bare (001) face of TiSi2 in the C54 structure (Strukturbericht notation), reaction Hf(NMe2)4 → C8H23HfN4* + H* (by C-H scission; Hf(NMe2)4 = tetrakis(dimethylamido)hafnium) at a full inhibitor layer of aniline (bound by aniline → C6H6N* + H*; 4.5 per nm²), 1.57 nm² cell, gas at 10 Pa | transition-state theory on rev-vdW-DF2//r²SCAN+rVV10 (remark: not checked against measurements; a higher saddle may lie on the way; assumes that the H is carried off; the inhibitors move aside, over an unknown barrier; the slab has a lower form; with estimated vibrations) | log10 of the net rate per site in s⁻¹, ignoring competing reactions (150 °C) -35.5 | log10 of the net rate per site in s⁻¹, ignoring competing reactions (250 °C) -30.1 | log10 of the net rate per site in s⁻¹, ignoring competing reactions (350 °C) -26.4
gaseous SnH(OMe)3, name: hydridotrimethoxotin | ωB97M-V//ωB97X-D3(BJ) (remark: not checked against measurements) | vertical ionization energy 10.02 eV | adiabatic ionization energy 9.18 eV | adiabatic electron affinity 0.70 eV | anion vertical detachment energy 2.38 eV
an O vacancy near the interface of Hf0.5Zr0.5O2/SiO2 on Si(001), 0.1 Å into the amorphous Hf0.5Zr0.5O2 from interface 2, the first interface of SiO2 with Hf0.5Zr0.5O2, total charge 0, reaction: the O vacancy + H2 → 2 H on its cations | r²SCAN+rVV10 + transition-state theory with a kT/h prefactor (remark: one path at one site in one model; not checked against measurements) | log10 of the zero-point-corrected reverse rate per second (at 125 °C) -9.0 | log10 of the zero-point-corrected reverse rate per second (at 400 °C) 0.2
gaseous HfCl(OEt), name: chloro(ethoxo)hafnium | binary-encounter-Bethe (BEB) theory on Hartree-Fock orbitals with an ωB97M-V threshold (remark: not checked against measurements; Hartree-Fock's electronic state may differ from DFT's; the spin-orbit correction may lower a closed shell slightly too much) | electron-impact ionization rate coefficient (Maxwellian electrons, kT = 2 eV) 1.1e-15 m³/s | electron-impact ionization rate coefficient (Maxwellian electrons, kT = 3 eV) 5.6e-15 m³/s | electron-impact ionization rate coefficient (Maxwellian electrons, kT = 5 eV) 2.7e-14 m³/s | electron-impact ionization rate coefficient (Maxwellian electrons, kT = 10 eV) 1.2e-13 m³/s
amorphous Si3N4 with surface densities of 4.3 NH2 and 4.3 NH per nm², reaction [C3H4F3S]* + MoO2Cl2 → Cl* + [C3H4F3S]MoO2Cl at a full inhibitor layer of CF3C2H4SH (bound by CF3C2H4SH + NH2* → C3H4SF3* + NH3; 3.4 per nm²), 1.16 nm² cell, gas at 10 Pa | transition-state theory on HSE06-D3(BJ)//r²SCAN+rVV10 (remark: not checked against measurements; from a constrained structure, not a true saddle; its edge-sharing tetrahedra may be unusually reactive; one patch of a glass that a learned potential made; the slab has a lower form; the true top may be higher; with estimated vibrations) | Arrhenius activation energy of the reaction from the adsorbed state (400 °C) 0.35 eV | log10 of the rate constant of the reaction from the adsorbed state in s⁻¹ (400 °C) 9.7 | log10 of the reverse rate constant in s⁻¹ (400 °C) 9.2 | log10 of the reaction probability per collision (400 °C) -3.9
substitutional carbon on the silicon site in the vicinity of the polar-face 4H-SiC/SiO2 interface, 0.8 Å into the 4H-SiC from interface 1, the Si face, (0001), of 4H-SiC against SiO2, at a site bonded to 3 C + 1 O, Fermi level at the VBM of 4H-SiC, against graphite and Si | DFT (r2SCAN) (remark: one site in one model; includes a wider rearrangement of the stack; its depth differs with its charge; not checked against measurements) | formation energy (charge +1) 4.91 eV
non-crystalline In–Ga–Zn oxide with [In]:[Ga]:[Zn] = 2:1:3, O atom (bonded to 1 Ga and 2 Zn; 2.95 Å from the defect) at an O vacancy holding one H (charge -1; as H on metal; the missing O was bonded to 2 In, 1 Ga and 1 Zn; nearest metals In at 2.1 Å, Zn at 2.1 Å, Ga at 2.1 Å, In at 2.2 Å and Zn at 3.3 Å) | HSE06 on r²SCAN geometries (remark: such values missed their lab check; a learned potential made the glass; metals trap two of the electrons, and in HSE06 such forms are almost never as stable as charge +1; includes a lasting rearrangement of the glass) | quadrupole coupling C_Q of ¹⁷O 2.40 MHz
gas-phase reaction Zn(NHMe)2 → Zn(NHMe) + NHMe | CCSD(T)//PBE0-D3(BJ) (remark: not checked against measurements) | bond dissociation enthalpy at 298 K 333.2 kJ/mol
PtCl2(CO)2* + SiCl3* → PtCl(CO)2* + SiCl4* on the Si-terminated PtSi(011) surface (b < a < c) | harmonic transition-state theory on RPBE//rev-vdW-DF2 (remark: a bond is so stretched that an adsorbate may be little more than its pieces; further bonds break past the saddle) | log10 of the backward rate constant in s⁻¹ (300 °C, per site at unit coverages) 2.8
gas-phase reaction SeH(hmds) → SeH + hmds, hmds: bis(trimethylsilyl)amido | PBE0-D3(BJ) (remark: not checked against measurements) | bond dissociation enthalpy at 298 K 247.3 kJ/mol | reaction entropy at 298 K and 1 bar 172 J/(mol K)
amorphous In2O3, O atom (neighbours In at 2.02 Å (which has 5 O), In at 2.15 Å (6 O), In at 2.17 Å (5 O)), defect-free, quenched sample 2 | LAK ΔSCF on r²SCAN geometries (remark: not checked against measurements; a learned potential made the glass) | core-level O 1s binding-energy shift (relative to its element's mean in the defect-free film) -0.09 eV
non-crystalline In–Ga–Zn oxide with [In]:[Ga]:[Zn] = 4:2:3, O atom (of a hydroxyl; neighbours In at 2.08 Å (which has 6 O), In at 2.20 Å (5 O); H at 0.971 Å; 0.97 Å from the defect) at interstitial H (charge +1; as a hydroxyl; nearest metals Ga at 2.4 Å, Zn at 2.5 Å, In at 2.5 Å, Zn at 2.7 Å and In at 2.7 Å) | r²SCAN with a full core hole (remark: such values missed their lab check; a learned potential made the glass) | shift of the onset of the O K-edge absorption (relative to the same atom without the defect) 2.01 eV | shift of the centroid of the O K-edge absorption (relative to the same atom without the defect) 0.90 eV